DFT results

crystal & system & functional & remark & energy barrier measured from the isolated adsorbed reactants [eV] \\
\hline
the reaction Ru(EtCp)(dmpd)* + H* → Ru(EtCp)* + Hdmpd* on Ru(0001) precovered with 10.1 H per nm² & 1.59 nm² cell, Hdmpd: 2,4-dimethyl-1,3-pentadiene, dmpd: 2,4-dimethylpentadienyl & optB88-vdW//rev-vdW-DF2 & the same calculation in rev-vdW-DF2 missed its lab check on clean surfaces' barriers; the barrier may be too high, as the path starts above the reactants' lowest state; the search may have missed a lower arrangement of the layer; the path may rise further; only an estimate, as no saddle converged & 1.35 \\